{"compound": "hexagonal WC(10-10) on a cubic TlCl(110) substrate", "method": "r2SCAN+rVV10", "smallest cross-interface atomic separation [angstrom]": 2.94, "interfacial dipole [eV]": 0.17}
{"compound": "orthorhombic PdGe(101) on a tetragonal MgGeP₂(110) substrate", "method": "r2SCAN+rVV10", "remark": "this method failed a lab check: work of separation", "interfacial work of separation [J m-2]": 1.62}
{"compound": "cubic TbZn(110) on a rhombohedral RbSmO₂(10-14) substrate", "method": "r2SCAN+rVV10", "smallest cross-interface atomic separation [angstrom]": 2.21, "interfacial dipole [eV]": 3.42}
{"compound": "tetragonal IrO₂(110) contact on orthorhombic SrIn₂O₄(001)", "method": "r2SCAN+rVV10 with HSE06 band edges", "remark": "this method failed a lab check: a barrier's change between two metals on one substrate", "electron barrier height [eV]": 1.17, "hole barrier height [eV]": 2.32}